When the recoil ejection of TiO from the surface of TiN(100) in which 8.4 N per nm² have been replaced by O, from an initially bare slab (kick along the outward normal to the group TiO as a whole with ligands that it shared with its neighbours, which has 2 Ti-N, 2 Ti-O and 4 O-Ti bonds to the surface and whose Ti lies 0.36 Å below the highest atom, 0.71 nm² cell at 0 K, one trajectory after a recoil of 10.32 eV) is calculated with r2SCAN molecular dynamics, the vertical displacement of TiO at 110.12 fs is 3.51 Å, the vertical displacement of TiO at 149.42 fs is 4.02 Å and the vertical displacement of TiO at 197.08 fs is 4.51 Å.